DFT results

compound & symmetry & case & functional & remark & highest phonon wavenumber at q = 0 (without LO–TO splitting) [cm⁻¹] \\
\hline
InGaAl2N4 & P-42m & +0.8% biaxial strain in the (110) plane & r²SCAN & without LO-TO splitting & 683 \\
ordered MoS0.25Te1.75 & P3m1 & - & rVV10 & without LO-TO splitting & 346 \\
SrBa5Te2Se4 & C2/m & - & HSE06 & without LO-TO splitting & 151 \\
In6P4SbAs & Cm & (010)-plane biaxial strain: +3%, cell clamped out of plane & SevenNet-0 (machine-learned potential) & without LO-TO splitting & 279 \\
ordered Zr0.5Ti0.5Se2 & P2/m & - & r2SCAN+rVV10 & without LO-TO splitting & 287 \\
SnHf2Se4Te2 & P3m1 & at the lattice parameters of Hf2TiSe4Te2 & rVV10 & without LO-TO splitting & 219 \\
Ge3S5Te & P31m & - & rVV10 & without LO-TO splitting & 331 \\
GaAlS3 & Cc & +1% uniaxial strain along [001] & PBEsol & without LO-TO splitting & 491 \\
Sr2CuZn & R3m & +1.2% uniaxial strain along [11-20] & PBEsol & without LO-TO splitting & 178 \\
YNiSi & P63/mmc & - & PET-OMat-S (machine-learned potential) & without LO-TO splitting & 356 \\
ordered Cs2Se0.5Te0.5 & R-3m & - & PBEsol & without LO-TO splitting & 96 \\
PtVTe4 & P-3m1 & - & BEEF-vdW & without LO-TO splitting & 210 \\